Calculated properties

α-cristobalite SiO<sub>2</sub>(101) surface with a single-silanol density of 4.9 nm⁻², reaction Hf-O-H* + InMe3 → Hf-O-InMe2* + CH4 (next cycle's ligand exchange; following O-H* + HfCl4 → O-HfCl3* + HCl and then O-HfCl3* + H2O → O-HfCl2(OH)* + HCl and then O-HfCl2(OH)* + H2O → O-HfCl(OH)2* + HCl and then O-HfCl(OH)2* + H2O → O-Hf(OH)3* + HCl; the grafted Hf is bonded to one O and one OH of the surface), surface supercell of 1.63 nm² by ωB97M-V//r²SCAN+rVV10 (remark: r2SCAN+rVV10 missed its lab check on barriers) -> E<sub>a</sub> from the adsorbed state 0.87 eV, relative energy of the transition state (zero = separated reactants) -0.07 eV, barrier for the back reaction of the adsorbed products 1.49 eV, overall energy barrier including desorption (largest rise from any state to a later one) 0.87 eV
otherwise clean Si(001)-2×1, reaction H* + H* → H2(g) (recombinative desorption) at facing atoms of two dimer rows (Si-H and Si-H), 2.36 nm² cell by r²SCAN+rVV10 (remark: this method missed its lab check on barriers; a bare dimer is flat rather than buckled in some state; a spin crossing wasn't calculated; a state with two lone dangling bonds may have a lower, spin-polarized form; its electronic state is in doubt) -> ΔE‡ 2.55 eV, barrier for the back reaction of the adsorbed products 0.45 eV